Simulation summary

[PW91] Ta₂Fe₃Ga in P6₃/mmc, #194: magnetization M = 0.8 μB per atom
[PBE] Ti6Ni7Ga16 in Fm-3m: magnetization M = 0.0 μB per atom
[GFN1-xTB (tight binding)] Ti2NbVN4 in R3m: lowest zone-centre optic mode frequency (negative when imaginary) = 102.7 1/cm
[PBE] Mo3S4Se2, sheet (remark: doubtful): CBM depth below vacuum = 3.7 eV
[HSEsol] LaNi₃B₄O₁₂ in R32, #155: maximum local spin moment = 1.223 μ_B
[PBE] SnSiWO₆ in R3, #146, +0.5% uniaxial strain along [0001]: average volume per atom = 13 Å^3/atom
[MEAM (force field)] Fe₄Mn in I4/mmm, #139: Hill shear modulus = 79.59 GPa, VRH Young's modulus = 205.3 GPa, C11 = 226.4 GPa, C12 = 131.6 GPa, C13 = 128.3 GPa, C33 = 234.8 GPa
[PET-MAD-S 1.6 (machine-learned potential)] wurtzite boron arsenide in P6₃mc, #186: formation energy per atom = -0.1 eV/atom